{"compound": "TlSbF₄", "space_group": "C2, monoclinic", "system": "+2% biaxial strain in (001), no Poisson relaxation", "method": "HSE06 hybrid DFT", "remark": "without LO-TO splitting", "highest optical phonon frequency at Γ [cm^-1]": 537}